First-principles data

Compound; Symmetry; Case; Functional; Result
C13H9BrN2O2Se; P21/c; -; rVV10; computed lowest direct band-gap energy E_dir 1.446 eV
C₄H₁₅B₁₁Br₆Ge; P1̄; -; DD-RSH-CAM; computed lowest direct band-gap energy E_dir 6.683 eV
Cs2InBiBr6; Fm-3m; +1% biaxial strain in the (001) plane; GW (G₀W₀@r²SCAN); computed lowest direct band-gap energy E_dir 2.001 eV
ordered MgGe₀.₅Si₀.₅O₃; Cc; -; r²SCAN+rVV10; computed lowest direct band-gap energy E_dir 4.252 eV
C₂₀H₁₄N₂O₈; P1̄; -; HSE06+D3(BJ); computed lowest direct band-gap energy E_dir 2.242 eV
NaZrPO₅; C2/c; under biaxial strain of +2.4% in the (001) plane; HSE06 hybrid DFT; "computed lowest direct band-gap energy E_dir 5.889 eV; median of the energy distribution of optical transitions 11.85 eV"
Ba₂InGaO₅; Cm; under biaxial strain of +1% in the (001) plane; mBJ; computed lowest direct band-gap energy E_dir 3.878 eV
ordered Al₀.₆₂₅Ga₀.₃₇₅N; C222; uniaxially strained by +1.5% along [100]; HSE06 hybrid DFT; "computed lowest direct band-gap energy E_dir 3.825 eV; orientationally averaged effective hole mass (harmonic average) 0.733 mₑ; strain-induced change in total energy 2.803 meV per atom; axial stress under uniaxial loading (tensile positive) 7.121 GPa"